First-principles data

PbSnTi6 [F4132]; r²SCAN; mean atomic volume 18 A^3/atom
PbPdLa [P-62m]; SevenNet-l3i5 (machine-learned potential); mean atomic volume 25 A^3/atom